DFT results

## In2AsP (No. 122)
HSE06 + SOC results
thermoelectric power of the undoped crystal at 600 K with density-of-states scattering: -717 μV/K
thermoelectric power of the undoped crystal at 900 K with density-of-states scattering: -465 μV/K

## HfTi2S6 (No. 162), at 300 K
r2SCAN+rVV10 results
phononic part of the thermal conductivity: 4.6 W m⁻¹ K⁻¹
isotopically pure κph: 4.6 W m⁻¹ K⁻¹
lattice thermal conductivity κL for 100 nm grains: 2.5 W m⁻¹ K⁻¹
lattice contribution to the thermal diffusivity: 2.5 mm²/s
isochoric heat capacity per unit volume: 1.82 MJ/(m³ K)
heat-capacity-weighted anharmonic linewidth (% of frequency): 6.2

## IrAsP (No. 14)
r2SCAN results
theoretical Eg^dir: 1.36 eV
theoretical energy gap including spin-orbit interaction: 0.91 eV

## Mg3ZnO4 (No. 8), n-type conduction
r2SCAN + SOC results
max. power factor/τ (T = 300 K): 2.4 ×10¹⁰ W/(m K² s)
max. power factor/τ (T = 600 K): 6.6 ×10¹⁰ W/(m K² s)
max. power factor/τ (T = 900 K): 12 ×10¹⁰ W/(m K² s)

## Ba2Fe3O8 (No. 2)
r2SCAN+U results
average vibrational frequency of the barium atoms: 100 cm-1
average vibrational frequency of the iron atoms: 290 cm-1
average vibrational frequency of the oxygen atoms: 402 cm-1

## La2Ti4O11 (No. 15)
r2SCAN results
phonon cutoff frequency: 829 cm-1
highest longitudinal-optic mode frequency at the Brillouin zone centre: 828 cm-1
DOS-weighted average phonon frequency ωav: 364 cm-1
Debye temperature from the first moment of the phonon density of states: 699 K
largest phonon band gap: 0 cm-1
E_ZPE: 67.8 meV per atom

## Cd2SnSiAs4 (No. 82)
r2SCAN+rVV10 results
per-axis rms displacement of Cd atoms from equilibrium at 298 K: 0.130 Å
per-axis rms displacement of Sn atoms from equilibrium at 298 K: 0.102 Å
per-axis rms displacement of Si atoms from equilibrium at 298 K: 0.095 Å
per-axis rms displacement of As atoms from equilibrium at 298 K: 0.104 Å

## SnGeSi2 (No. 122)
r2SCAN results
remark: signs depend on the cell's orientation
ionic Pockels tensor component r63^ion: 0.13 pm/V
ionic Pockels tensor component r41^ion: 0.20 pm/V